Computed values

compound, case, method, remark, desorption energy (E_des) of the gas-phase product [eV]
m-ZrO₂(1̄11) fluorinated to 18.0 F per nm², "ligand transfer F* + BBr3 → Br* + BFBr2, which hands Br to a top Zr atom (originally bonded to 5 F and 3 O), 1.33 nm² cell", r²SCAN+rVV10, "not checked against measurements; includes a rearrangement after desorption; the starting site has a lower form; the surface is metastable, as it has a lower form", -0.11